DFT results

* HfZrN$_2$Br$_2$, 2D sheet, in-plane uniaxial ε = +1.5%, ⊥ shortest lattice translation: GGA-PBE E$_{vac}$ − E$_{CBM}$ 4.3 eV
* zirconium(IV) selenide, 2D sheet: r²SCAN E$_{vac}$ − E$_{CBM}$ 5.1 eV
* MoSSe, sheet: rSCAN (remark: doubtful) E$_{vac}$ − E$_{CBM}$ 4.7 eV
* LaOBiS2, sheet, +2% biaxial strain in its plane: GGA-PBEsol E$_{vac}$ − E$_{CBM}$ 4.6 eV